Calculated properties

When the MgFe2Mo2O8Cl2 (100) surface in No. 12 is calculated with r²SCAN, the surface energy is 0.41 J/m².

When the (001) facet of hafnium iridium nitride Hf2IrN2 in No. 139 is calculated with r²SCAN, the surface energy is 1.62 J/m².

We ran r²SCAN on the (110) facet of lanthanum indium oxide La3In5O12 in No. 230 and found that its surface energy is 1.57 J/m².

We ran r²SCAN on the (20-1) facet of Mg-Cu-Al compound Mg3Cu4Al2 in No. 12 and found that its surface energy is 1.38 J/m².